Simulation summary

| Compound | Space group | System | Theory | Result |
|---|---|---|---|---|
| cubic platinum dialuminide | Fm-3m | fluorite-type structure, under a constant hydrostatic tension of 2 GPa, in tension along [100], other stresses relaxed, stress and strain counted from the hydrostatic state | DFT-r2SCAN | stiffness of the softest long-wavelength acoustic wave (at 7.5% tensile strain) 11.9 GPa |
| cubic table salt | Fm-3m | in shear on (001) along [110], other stresses relaxed | DFT-r2SCAN | stiffness of the softest long-wavelength acoustic wave (at 28% shear strain) 2.5 GPa |
| orthorhombic Cu3Sn | Pmmn | D0a structure, axes b < c < a, in shear on (001) along [010], other stresses relaxed | DFT-r2SCAN | stiffness of the softest long-wavelength acoustic wave (at 12.2% shear strain) 2.4 GPa |
| monoclinic Ni3Sn4 | C2/m | Ni3Sn4-type structure, axes b < c < a, β = 105°, in tension along [001], other stresses relaxed | DFT-r2SCAN | stiffness of the softest long-wavelength acoustic wave (at 8.8% tensile strain) 8.9 GPa |